Simulation summary

formula; theory; remark; result
single Mn atom on unsupported monolayer hexagonal BN with one B vacancy at 6% equibiaxial tensile strain; RPBE on r2SCAN+rVV10 geometries; the same calculation in r2SCAN+rVV10 missed its lab check; "most favorable site energy, adatom on the perfect sheet as reference -8.05 eV; transition-state energy for passing through the sheet, relative to an adatom on the pristine sheet -8.02 eV"
single Ir atom on freestanding 1T-PtSe₂ monolayer with two Se vacancies at nearest sites on opposite faces; rev-vdW-DF2 on r2SCAN+rVV10 geometries; "the same calculation in r2SCAN+rVV10 missed its lab check; a lower state that displaces an atom of the sheet isn't counted"; most favorable site energy, adatom on the perfect sheet as reference -1.90 eV
one Br atom on substrate-free graphene with a hexagonal six-vacancy cluster and N_C substitutions at its 6 rim sites; HSE06-D3(BJ) on r2SCAN+rVV10 geometries; barely checked against measurements; lowest-energy-site energy relative to adsorption on the pristine layer 0.15 eV
one S atom on substrate-free graphene with a hexagonal six-vacancy cluster and O_C substitutions at its 6 rim sites; HSE06-D3(BJ) on r2SCAN+rVV10 geometries; "r2SCAN+rVV10 missed the one such barrier measured; partly strain, at r2SCAN+rVV10's lattice constant"; energy relative to an adatom on the pristine sheet, at the transition state for passing through 0.59 eV
atomic fluorine (one atom) on free-standing single-layer graphene with one V_C defect; rev-vdW-DF2 on r2SCAN+rVV10 geometries; barely checked against measurements; lowest-energy-site energy relative to adsorption on the pristine layer -3.02 eV